[HSE06] wurtzite GaN [P63mc], Al on Ga's site next to B on Ga's site, charge +1, spin 1/2, about Cs symmetry, nucleus: B with 3 N at 1.53 Å, part of the defect, 2.77 Å from the atom with the most spin (remark: in a test radical the isotropic part was over 25% off the all-electron value): isotropic component of the boron-11 hyperfine interaction = 0.03 MHz, ¹¹B anisotropic hyperfine constant b (A∥ = a + 2b) = 0.68 MHz
[r2SCAN+rVV10] freestanding (100)-oriented film of rocksalt MgO (Fm-3m, 7 cation layers thick), dopants in the second cation layer: 1 Ca for Mg in a bare 3×3 cell of 79 Å² (remark: not checked against measurements): mean Δ bond vector, doped vs undoped, in cation layer 1 from the dopant-side face = 0.04 Å, mean Δ bond vector, doped vs undoped, in cation layer 2 from the dopant-side face = 0.05 Å, mean Δ bond vector, doped vs undoped, in cation layer 3 from the dopant-side face = 0.02 Å, mean Δ bond vector, doped vs undoped, in cation layer 4 from the dopant-side face = 0.01 Å, mean Δ bond vector, doped vs undoped, in cation layer 5 from the dopant-side face = 0.00 Å, mean Δ bond vector, doped vs undoped, in cation layer 6 from the dopant-side face = 0.00 Å
[RPBE//rev-vdW-DF2] SiHF(ads) → SiH(ads) + F(ads) on the Ir(100) surface (remark: not checked against measurements): energy of reaction with all species adsorbed separately = 0.33 eV
[rev-vdW-DF2//r2SCAN+rVV10] WF6 adsorbed on bare 4H-SiC(11-20), coverage 0.93 per nm², intact (remark: the same calculation in r2SCAN+rVV10 missed its lab check; partly dissociated, with a bond stretched by over 18%; the gap nearly closes, so it's sensitive to the cell and method; at best metastable, as a reacted form is lower in r2SCAN+rVV10): adsorption energy E_ads (negative = exothermic) = -2.43 eV
[r2SCAN+rVV10] one adsorbed Mg atom on the bare (110) surface of RuO₂, unreacted with the surface (remark: this method missed its lab check; the slab's magnetism may be an artefact): adsorption energy relative to the isolated gas-phase atom (positive = exothermic) = 3.53 eV
[r2SCAN+rVV10] ordered AlSb₀.₅As₀.₅ [P4̄m2], P_As, alloy with ordered site occupancies: phosphorus Bader net charge at a total defect charge of 0 = -2.17 e
[r2SCAN with semicore states] In-Zn-O in the amorphous phase (In:Zn at. ratio 1:2), Zn atom (bonded to 4 O at 1.94 to 2.00 Å), sample 7, generated by quenching, no defect introduced (remark: such values missed their lab check; a learned potential made the glass; the sign means little, as η is near 1): ⁶⁷Zn NMR quadrupolar coupling parameter C_Q = -18.1 MHz
[ωB97M-V/SMD//B3LYP-D4] Ge-Ge bond cleavage in GeH(OH)₂-GeH₃ (a cluster model of germanium) by NH₂O⁻ in aqueous solution, explicit solvation by 3 further H2O, 1 mol dm⁻³ etchant, by an associative mechanism (remark: this method missed its lab check; ωB97M-V's barriers for Ge and SiGe are far above those from measured etch rates): Gibbs free energy barrier at 25 °C (largest rise from the reactants or any preceding minimum) = 69.6 kJ/mol, log10(k_Eyring/s⁻¹) per bond at 25 °C with 1 mol/L etchant = 0.6, log k2 (Eyring, per bond, k2 in M⁻¹ s⁻¹, 25 °C, infinite dilution) = 0.6
[RPBE//r2SCAN+rVV10] initially bare ZrN(100), after adsorbing 2.4 Cl per nm², reaction HCl(g) → Cl(surface) + 1/2 H2(g), 0.84 nm² cell (remark: not checked against measurements): mean differential reaction energy over the range from zero to this coverage = -1.92 eV
[r2SCAN+rVV10] otherwise H-saturated Si(111) surface, band of the Si-Si stretch of SiH bonded to two Cl and Si (mixed with the symmetric Si-Cl stretch of Cl bonded to Si; motion of the slab's own bonds; one mode per cell) at the reacting site after the step SiH2Cl2(g) → SiHCl2* + H* (at two neighbouring top atoms (bare Si and bare Si)), simulation cell of 1.2 nm² (remark: the product may have lower forms; less sure, as it couples to atoms that were held): portion of the band attributable to the stated motion = 42 %
[r2SCAN] Ru [P63/mmc], free-standing 1.17 nm thick (10-10) film, 10 atomic layers, both faces Ru-terminated and cut 0.78 Å above the next layer, with 8.7 F atoms/nm² adsorbed in an ordered layer on the top face (remark: not checked against measurements; magnetic here, unlike the bulk, perhaps spuriously): energy of adsorption per fluorine atom from 1/2 F₂, negative when bound, neglecting zero-point vibrations = -3.27 eV
[r2SCAN+rVV10//rev-vdW-DF2] reaction Ni(EtCp)2* → Ni(EtCp)* + (EtCp)* on Ni/Si-terminated NiSi(111) precovered with 3.9 I per nm², A = 1.54 nm² (remark: the same calculation in rev-vdW-DF2 missed its lab check on clean surfaces' barriers; the barrier may be too high, as the path starts above the reactants' lowest state; the clean surface's value is doubtful): TS energy shift, covered minus clean surface, gas-referenced = 1.17 eV
[PBEsol] polar orthorhombic Hf₀.₅Zr₀.₅O₂ (space group Pca2_1) with 6.25% of the cations replaced by Ba and 6.25% by W, zero stress, single Hf₁₄Zr₁₄Ba₂W₂O₆₄ SQS, homogeneous polarization switching via Pbcm, O ions crossing the cation planes (remark: not checked against measurements): polarisation switching barrier = 115.6 meV per formula unit, end-point energy difference of the switching path (final minus initial) at fixed dopant arrangement = 1.1 meV per formula unit, half of the polarisation reversal 2P_s along the c-axis = 77.5 μC/cm2
[HSE06-D3(BJ)//r2SCAN+rVV10] hydroxylated monoclinic HfO2(-111), with 2.3 terminal OH, 2.3 bridging OH and 2.3 H2O per nm², reaction O-H* + Hf(NEtMe)4 → O-Hf(NEtMe)3* + HNEtMe (first ligand exchange), 1.31 nm² cell (remark: not checked against measurements; other bonds change too): reaction energy from separated reactants to separated products = -1.09 eV, ΔE_des (gaseous product) = 0.70 eV
[HSE06 ΔSCF on r2SCAN geometries] amorphous In-Ga oxide (In:Ga = 2:1), O atom (neighbours Ga at 1.84 Å (which has 4 O), Ga at 1.86 Å (5 O), In at 2.05 Å (6 O); 3.53 Å from the defect) at an O vacancy with one H 4.3 Å away (charge -1; as H on metal; the missing O was bonded to 2 In and 1 Ga; the metals nearest to the vacant site are In at 1.8 Å, In at 2.0 Å, In at 2.2 Å, In at 2.3 Å and In at 3.8 Å) (remark: not checked against measurements; a learned potential made the glass; it may ionize in a larger cell; metals trap two of the electrons, and in HSE06 such forms are almost never as stable as charge +1; without the cell's charged background, about 0.2 eV higher per unit of positive charge): EB(O 1s) − ⟨EB(O 1s, defect-free film)⟩ = -0.50 eV
[detailed balance with unit sticking on rev-vdW-DF2] SiH₃Br adsorbate on a Sc/Si-terminated ScSi(010) slab (bulk axes c < a < b) (remark: this method missed its lab check on binding energies; some starts fell apart, so it may be short-lived): log₁₀ of the desorption rate coefficient in s⁻¹ at 200 °C = -2.0, log₁₀ of the desorption rate coefficient in s⁻¹ at 300 °C = 1.1, log₁₀ of the desorption rate coefficient in s⁻¹ at 400 °C = 3.3